Task: estimate the DD-PBE0 on HSE06 geometries result for technetium substituting for hafnium in monoclinic HfO2 (space group #14) (charge 0, spin 3/2, about C1 symmetry, nucleus: Tc with 6 O at 1.93 to 2.16 Å, part of the defect and with the most spin) (remark: transition-metal guests' couplings missed their lab check; the orbital term is left out, and may be large).
Answer: isotropic ⁹⁹Tc hyperfine coupling a -347 MHz and axial ⁹⁹Tc hyperfine coupling b (A∥ = a + 2b) 8.12 MHz